Calculated properties

Crystal & Space group & Theory & Result \\
\hline
silver thioarsenate & Pmn21 & r²SCAN+rVV10 & Fröhlich coupling constant for electrons 0.41; large electron polaron binding energy 9.4 meV; mp* (large electron polaron) 0.225 m_0; large-polaron binding energy Ep (holes) 27.1 meV; mean longitudinal optical phonon energy ħω_LO 23 meV; static relative permittivity εs entering the polaron model 10.2 \\
BiSc3O7 & Cmcm & HSE06 & V/N 11.9 Å³ per atom \\